Simulation summary

mBJ gives H4PbNCl3 (R3) a calculated Eg (direct) of 4.029 eV.

HSE06+D3 gives BI3 (P63/m, No. 176) (at 2 GPa) a calculated Eg (direct) of 3.474 eV.

DD-RSH-CAM gives Sr2Li3NaS4 (Cm, No. 8) a calculated Eg (direct) of 5.522 eV.

HSE06+D3(BJ) gives Sn2ZrS6 (C2/m, No. 12) a calculated Eg (direct) of 1.739 eV and a direction-averaged hole mass mh (harmonic mean) of 0.544 m_0.